tetragonal ordered Zr0.25Ti0.75S2 (P-4m2, no. 115) by LDA → average volume per atom 19 Å3/atom
rhombohedral MnZrO3 (R3c, no. 161), under biaxial strain of -2% in the (0001) plane by r2SCAN (remark: doubtful) → hole eff. mass (directional harmonic avg.) 5.716 m₀